Calculated properties

gaseous Ir(hfac)(CO)2, name: dicarbonyl(hexafluoroacetylacetonato)iridium by G0W0@ωB97X-D3(BJ)//ωB97X-D3(BJ) (remark: not checked against measurements) → ionization energy of occupied level 1, counted from the highest, degenerate levels grouped 8.9 eV, ionization energy of occupied level 2, counted from the highest, degenerate levels grouped 9.6 eV, ionization energy of occupied level 3, counted from the highest, degenerate levels grouped 9.8 eV, ionization energy of occupied level 4, counted from the highest, degenerate levels grouped 10.6 eV, ionization energy of occupied level 5, counted from the highest, degenerate levels grouped 10.8 eV, ionization energy of occupied level 6, counted from the highest, degenerate levels grouped 11.9 eV
gaseous GeCl4(NHMe2), name: tetrachloro(dimethylamine)germanium by G0W0@ωB97X-D3(BJ)//ωB97X-D3(BJ) → ionization energy of occupied level 1, counted from the highest, degenerate levels grouped 10.8 eV, ionization energy of occupied level 2, counted from the highest, degenerate levels grouped 11.2 eV, ionization energy of occupied level 3, counted from the highest, degenerate levels grouped 11.4 eV, ionization energy of occupied level 4, counted from the highest, degenerate levels grouped 11.7 eV, ionization energy of occupied level 5, counted from the highest, degenerate levels grouped 12.2 eV, ionization energy of occupied level 6, counted from the highest, degenerate levels grouped 13.6 eV